crystal & system & method & remark & result \\
\hline
amorphous InGaZnO4 of low density (5.53 g/cm³) & O atom (bonded to 1 In, 1 Ga and 1 Zn at 1.88 to 2.05 Å), defect-free, quenched sample 7 & r2SCAN & such values missed their lab check; a learned potential made the glass; the sign means little, as η is near 1 & ¹⁷O quadrupole coupling constant (C_Q) -4.69 MHz; electric field gradient asymmetry parameter 0.98 \\
amorphous In-Zn mixed oxide with a molar In-to-Zn ratio of 2:1 & O atom (bonded to 2 In and 2 Zn; to 2 In and 1 Zn without the defect; 2.96 Å from the defect) at an O vacancy (charge +2; the missing O was bonded to 1 In and 3 Zn; nearest metals Zn at 2.0 Å, Zn at 2.0 Å, Zn at 2.3 Å, In at 2.7 Å and In at 3.3 Å) & LAK on r²SCAN geometries & such values missed their lab check; a learned potential made the glass & ¹⁷O quadrupole coupling constant (C_Q) 2.31 MHz \\
amorphous form of In$_{2}$O$_{3}$ & O atom (bonded to 4 In; 3.40 Å from the defect) at an O vacancy (charge 0; the missing O was bonded to 3 In; nearest metals In at 1.8 Å, In at 1.8 Å, In at 2.5 Å, In at 3.4 Å and In at 3.7 Å) & HSE06 on r²SCAN geometries & such values missed their lab check; a learned potential made the glass & ¹⁷O quadrupole coupling constant (C_Q) 3.48 MHz \\
amorphous indium gallium zinc oxide with an atomic ratio of In:Ga:Zn = 10:1:1 & O atom (bonded to 3 In and 1 Zn; to 2 In and 1 Zn without the defect; 2.65 Å from the defect) at interstitial H (charge -1; as H on metal; nearest metals Zn at 1.8 Å, In at 2.0 Å, In at 2.1 Å, Zn at 3.2 Å and In at 3.3 Å) & LAK on r²SCAN geometries & such values missed their lab check; a learned potential made the glass; usually not the lowest form at this charge & ¹⁷O quadrupole coupling constant (C_Q) 2.22 MHz \\
amorphous Ga-Zn mixed oxide with a molar Ga-to-Zn ratio of 1:2 & O atom (bonded to 1 Ga and 3 Zn; 2.95 Å from the defect) at interstitial H (charge -1; as H on metal; nearest metals Zn at 1.6 Å, Zn at 1.7 Å, Zn at 2.9 Å, Ga at 3.0 Å and Zn at 3.2 Å) & HSE06 on r²SCAN geometries & such values missed their lab check; a learned potential made the glass; usually not the lowest form at this charge & ¹⁷O quadrupole coupling constant (C_Q) -1.89 MHz \\
amorphous In-Ga-Zn oxide (In:Ga:Zn = 3:1:1) & O atom (bonded to 1 In, 1 Ga and 2 Zn at 1.91 to 2.47 Å), defect-free, quenched sample 1 & HSE06 on r²SCAN geometries & such values missed their lab check; a learned potential made the glass & ¹⁷O quadrupole coupling constant (C_Q) -3.58 MHz \\
amorphous In-Ga mixed oxide with a molar In-to-Ga ratio of 1:1 & O atom (bonded to 1 In and 2 Ga; 3.10 Å from the defect) at interstitial H (charge +1; as a hydroxyl; nearest metals In at 2.7 Å, Ga at 2.7 Å, In at 2.7 Å, Ga at 2.8 Å and In at 2.9 Å) & LAK on r²SCAN geometries & such values missed their lab check; a learned potential made the glass; includes a lasting rearrangement of the glass & ¹⁷O quadrupole coupling constant (C_Q) 3.35 MHz \\
amorphous indium gallium zinc oxide with an atomic ratio of In:Ga:Zn = 1:1:2 & O atom (bonded to 3 In and 1 Zn; 2.49 Å from the defect) at an O vacancy holding one H (charge -1; as H on metal; the missing O was bonded to 1 Ga and 2 Zn; nearest metals Zn at 1.6 Å, Zn at 1.9 Å, Ga at 2.0 Å, Zn at 2.9 Å and Ga at 3.3 Å) & r2SCAN & such values missed their lab check; a learned potential made the glass; it may ionize in a larger cell; metals trap two of the electrons, and in HSE06 such forms are almost never as stable as charge +1 & ¹⁷O quadrupole coupling constant (C_Q) 4.31 MHz; electric field gradient asymmetry parameter 0.63 \\
amorphous indium gallium zinc oxide with an atomic ratio of In:Ga:Zn = 1:4:1 & O atom (bonded to 3 Ga; 3.56 Å from the defect) at an O vacancy (charge 0; the missing O was bonded to 3 Ga; nearest metals Ga at 1.4 Å, Ga at 1.6 Å, Ga at 2.1 Å, Ga at 2.8 Å and Ga at 3.4 Å) & LAK on r²SCAN geometries & such values missed their lab check; a learned potential made the glass & ¹⁷O quadrupole coupling constant (C_Q) 5.58 MHz \\
amorphous indium gallium zinc oxide with an atomic ratio of In:Ga:Zn = 3:1:2 & O atom (bonded to 3 In and 1 Ga; 2.97 Å from the defect) at an O vacancy holding one H (charge -1; as H on metal; the missing O was bonded to 3 In; nearest metals In at 1.5 Å, In at 2.2 Å, Ga at 2.5 Å, In at 2.7 Å and In at 3.5 Å) & HSE06 on r²SCAN geometries & such values missed their lab check; a learned potential made the glass; it may ionize in a larger cell; metals trap two of the electrons, and in HSE06 such forms are almost never as stable as charge +1; includes a lasting rearrangement of the glass & ¹⁷O quadrupole coupling constant (C_Q) 2.89 MHz \\
amorphous In-Ga-Zn oxide (In:Ga:Zn = 5:1:3) & O atom (bonded to 2 In and 1 Zn; to 2 In and 2 Zn without the defect; 2.71 Å from the defect) at an O vacancy (charge +2; the missing O was bonded to 1 Ga and 2 Zn; nearest metals Zn at 2.4 Å, Ga at 2.5 Å, Zn at 2.7 Å, Zn at 3.0 Å and Zn at 3.4 Å) & HSE06 on r²SCAN geometries & such values missed their lab check; a learned potential made the glass; includes a lasting rearrangement of the glass & ¹⁷O quadrupole coupling constant (C_Q) 5.12 MHz \\
amorphous In-Ga oxide (In:Ga = 1:2) & O atom (bonded to 3 Ga at 1.83 to 1.89 Å), defect-free, quenched sample 2 & r2SCAN & such values missed their lab check; a learned potential made the glass & ¹⁷O quadrupole coupling constant (C_Q) 5.54 MHz; electric field gradient asymmetry parameter 0.35 \\